SnCuNiCo (0 1 0) (P21/m), 8.6 Å thick
functional: MACE-MPA-0 (machine-learned potential)
surface energy: 1.15 J/m²

AISe (1 0 0) (P4/nmm), 7.9 Å thick
functional: PBEsol+D3(BJ)
remark: doubtful: it includes the strain energy of another functional's geometry
surface energy: 1.00 J/m²

Bi2MnCa (1 0 0) (P4/nmm), 4.5 Å thick
functional: PET-OMat-S (machine-learned potential)
remark: not the ground state
surface energy: 0.42 J/m²

trirutile magnesium ditantalate (0 0 1), 13.8 Å thick
functional: PBEsol
surface energy: 2.27 J/m²

HfZrSe4 (R-3m), (11-20) surface, 9.9 Å film
functional: PBEsol
surface energy: 0.02 J/m²

TiHfN2 (1 1 0) (P4/mmm), 8.7 Å thick
functional: MACE-MPA-0 (machine-learned potential)
surface energy: 1.27 J/m²

In3PAsSb (1 0 0) (Imm2), 8.9 Å thick
functional: PBE
surface energy: 0.40 J/m²

B11 CuTi (1 0 1), 11.1 Å thick
functional: PBEsol
remark: doubtful: it includes the strain energy of another functional's geometry
surface energy: 2.39 J/m²

L12 PtFe3 (1 1 1) (Pm-3m), 6.4 Å thick
functional: MEAM (force field)
surface energy: 2.32 J/m²

InN (F-43m), (110) surface, 10.6 Å film
functional: PBE+D3(BJ)
remark: doubtful: it includes the strain energy of another functional's geometry
surface energy: 1.61 J/m²

β-tungsten diphosphide (0 1 0), 11.2 Å thick
functional: RPBE
remark: doubtful: it includes the strain energy of another functional's geometry
surface energy: 1.24 J/m²

TaHfC2 (1 1 0) (P4/mmm), 4.5 Å thick
functional: optB88-vdW
remark: doubtful: it includes the strain energy of another functional's geometry
surface energy: 2.05 J/m²